Formula, Space group, System, Method, Plasma energy of the free electrons [eV]
Li2Sr2Ge3, Cmcm, "wavelength: 633, thickness: 10", "PBEsol, from the optical spectrum", 2.65
RuSn2, I4/mcm, -, "r2SCAN, from the optical spectrum", 5.53
L10 FePt, No. 123, -, "r2SCAN, from the optical spectrum", 6.93
HfTi5C4, Cm, -, "r2SCAN, from the optical spectrum", 3.38
Sc₆Ni₁₆Si₇ G-phase, -, -, "r2SCAN, from the optical spectrum", 2.78
Sr₂Ni, No. 12, -, "r2SCAN+rVV10, from the optical spectrum", 1.90
Sc₅As₄S, No. 71, -, "r2SCAN, from the optical spectrum", 3.51
HfSb2, P4/nmm, -, "r2SCAN, from the optical spectrum", 4.42
Ni₂Zn₂Ge, No. 164, "wavelength: 555, thickness: 200", "PBEsol, from the optical spectrum", 6.12
Pr2SbO2, I4/mmm, -, "r2SCAN, from the optical spectrum", 4.21
ZrNiGa, No. 189, -, "r2SCAN, from the optical spectrum", 2.86
BaPd₈As₄, No. 87, -, "r2SCAN, from the optical spectrum", 3.32
Cu2Te3, Pmma, "wavelength: 633, thickness: 10", "r2SCAN, from the optical spectrum", 3.55
TiW₇, No. 123, -, "r2SCAN, from the optical spectrum", 6.10
La₂Ni₂In, No. 127, -, "r2SCAN, from the optical spectrum", 3.61
NbMo₅, No. 65, -, "r2SCAN, from the optical spectrum", 7.48
Ti₂TaAlC₂, No. 194, -, "r2SCAN, from the optical spectrum", 3.06
TaWSe₄, No. 187, -, "r2SCAN, from the optical spectrum", 2.05
TbMn₄Al₈, No. 139, -, "r2SCAN, from the optical spectrum", 2.65
Fe13Ge2, P-1, -, "r2SCAN, from the optical spectrum", 4.16
TaW₂, No. 69, -, "r2SCAN+rVV10, from the optical spectrum", 7.13
Ca2Cu12Zn5, R-3m, -, "r2SCAN, from the optical spectrum", 5.50
MoGeSi, No. 107, -, "r2SCAN, from the optical spectrum", 2.17
mu-phase Ta₇Fe₆, -, -, "r2SCAN, from the optical spectrum", 2.35
Sr₂MgReO₆, No. 12, -, "r2SCAN, from the optical spectrum", 1.68
TiVGeC, No. 164, -, "r2SCAN, from the optical spectrum", 4.00
Fe₂CrAl, No. 225, -, "r2SCAN, from the optical spectrum", 3.48
Y₄CI₅, No. 12, -, "r2SCAN, from the optical spectrum", 1.66
PaSb₂, No. 129, -, "r2SCAN+rVV10, from the optical spectrum", 3.13
Hf2Zr2AuC3, P63/mmc, -, "r2SCAN, from the optical spectrum", 3.49
LiY₄Al₃, No. 229, -, "r2SCAN, from the optical spectrum", 3.64
Fe₄Ni₃, No. 139, -, "r2SCAN, from the optical spectrum", 6.86